IrRu₃Sc₄ (No. 139), 193Ir Mössbauer spectrum / DFT-r2SCAN / isomer shift (IS) at the Ir site relative to Ir metal: 1.36 mm/s
CuPdLa₆ (No. 139) / DFT-r2SCAN / C11: 57.3 GPa / C12: 31.2 GPa / C13: 27.3 GPa / C33: 51.6 GPa / C44: 18.9 GPa / C66: 24.2 GPa
ZrAs₂O₇ (zirconium pyroarsenate) (No. 15) / DFT-r2SCAN / C44: 62.8 GPa / C55: 67.4 GPa / C66: 39.9 GPa / C15: -49.5 GPa / C25: 0.0 GPa / C35: -3.3 GPa
Ga₅Pd (No. 11) / DFT-r2SCAN / energy width ΔE of the hyperbolic window: 0.00 eV / average interband ε₂ between 800 and 2500 nm: 56